DFT results

At the PBEsol level, IrOs₃B₄ (space group P-6m2) shows a ΔH_f of -0.23 eV per atom.

According to r²SCAN, ε-SnAg₃ (space group Pmmn) has a ΔH_f of 0.02 eV per atom. In experiments on it, the formation enthalpy is -16.7 kJ/mol (ε, 298 K, nominal composition Ag0.744Sn0.256, tin solution calorimetry).

According to PBEsol, IrB3S3 (space group Cmc21) has a ΔH_f of -0.35 eV per atom.

At the r²SCAN level, ZrPd8 (space group I4/mmm) shows a ΔH_f of -0.44 eV per atom.

According to r2SCAN+rVV10, La3AsS3 (space group P2221) has a ΔH_f of -2.35 eV per atom.

According to optB86b-vdW, NbS₃ (space group P2₁/m) has a ΔH_f of -0.88 eV per atom.

At the PBEsol level, La2CuSi2 (space group Cmcm) shows a ΔH_f of -0.67 eV per atom.

According to PBEsol, LuCuGe (space group Pnma) has a ΔH_f of -0.68 eV per atom.

At the r²SCAN level, AlZn (space group P4/nmm) (nonmagnetic calculation) shows a ΔH_f of 0.02 eV per atom.

At the r²SCAN level, Nb₃NaO₃ (space group Pm-3m) shows a ΔH_f of -1.76 eV per atom.

At the r²SCAN level, InIrLaGe₂ (space group P4/nmm) shows a ΔH_f of -0.71 eV per atom.

At the r²SCAN level, ScGeSbO₆ (space group P4₂nm) shows a ΔH_f of -2.27 eV per atom.

According to PBE, Cu₂Ba₄S₃ (space group P-3m1) has a ΔH_f of -1.40 eV per atom.

According to r²SCAN, SnNbS2 (space group P3m1) has a ΔH_f of -0.95 eV per atom.

According to r²SCAN, Zn₄KP₃ (space group R-3m) has a ΔH_f of -0.41 eV per atom.

According to r²SCAN, BiPt₂Mg₂Sb (space group R3m) has a ΔH_f of -0.69 eV per atom.

At the r²SCAN level, SrNiGe (space group Pnma) shows a ΔH_f of -0.55 eV per atom.

At the r²SCAN level, Mo3Si6H (space group C2) (no spin) shows a ΔH_f of -0.27 eV per atom.

According to r²SCAN, GaCs₃F₆ (space group C2/m) has a ΔH_f of -3.04 eV per atom.

At the r²SCAN level, LiBeN (space group P4/nmm) shows a ΔH_f of -0.97 eV per atom.

According to HSE06+D3, HfS₂Cl₂ (space group P-1) has a ΔH_f of -1.57 eV per atom.

According to r2SCAN+rVV10, Ba4CuGaSi2 (space group Amm2) has a ΔH_f of -0.39 eV per atom.

According to r²SCAN, Al₂MgS₄ (space group R3m) has a ΔH_f of -1.35 eV per atom.

According to r2SCAN+rVV10, Bi2PoO4Cl2 (space group I4/mmm) has a ΔH_f of -1.37 eV per atom.